DFT results

Mg5Zn3 (C2/m), substitutional Ga impurity at the Zn site (next to 8 Mg and 4 Zn), 1 out of 12 by DFT-PBEsol -> density of states within about 0.4 eV of the Fermi level 0.327 states/eV per atom
MgScPtAu (F-43m), substitutional Ag impurity at the Au site, 1 out of 16 by GAM (remark: doubtful: it includes the strain energy of another functional's geometry) -> substitution energy 0.6 eV
(1 1 0) Ir2Co surface (I4/mmm), 9.4 Å thick by hybrid DFT (HSE06) -> magnetic moment 1.0 μB/atom
(0 1 0) cadmium orthostannate surface (C2/m), 8.2 Å thick by r2SCAN+rVV10 -> ionization potential 6.1 eV
TaPdTe5 (Cmcm), atomically thin sheet, thickness of 2 layers by rev-vdW-DF2 -> work function 4.9 eV
MgGaSnN3 (Cc), neutral Sn vacancy, 36-site supercell by DFT (r2SCAN) -> net spin moment of the cell 4 μB, largest spin moment on one atom 0.694 μB
MgPb3S3Se (Cm), (010) surface, 8.2 Å film by HISS -> theoretical smallest direct gap 2.452 eV
(0 1 0) Ti6C5O surface (C2/m), 9.1 Å thick by hybrid DFT (HSE06) (remark: doubtful: it includes the strain energy of another functional's geometry) -> surface energy 4.4 J/m2
SnPt2S2Se4 (C2/m) by TM -> theoretical band gap 0.7 eV
TaNi6Cu5 (P2/m) by hybrid DFT (HSE06) -> density of states within about 0.4 eV of the Fermi level 0.314 states/eV per atom
La6Rh2CoAu (R3), neutral Rh vacancy (next to 1 Au and 6 La), 30-site supercell by WC -> density of states within about 0.4 eV of the Fermi level 0.919 states/eV per atom
Ti4AgAl5 (P4/mmm) by r2SCAN+D3(BJ) -> density of states within about 0.2 eV of the Fermi level 0.643 states/eV per atom
FePtPdNi (Amm2), neutral Ni vacancy (site 1 of 2), 32-atom host supercell, chemical potentials taken from the elemental phases by SevenNet-l3i5 (machine-learned potential) -> formation energy 1.4 eV
perovskite lanthanum titanium trioxide (Pnma) by r2SCAN-L -> density of states within about 0.4 eV of the Fermi level 0.509 states/eV per atom
Cd4ZnS5, (010)-oriented slab, ~10 Å slab cut parallel to {110} of the cubic parent structure, with Se occupying the outermost S sites by HSEsol -> electron affinity 4.0 eV
In2Bi2SSeTe4 (Cm) by DFT (r2SCAN) (remark: doubtful: it includes the strain energy of another functional's geometry) -> formation energy -0.4 eV/atom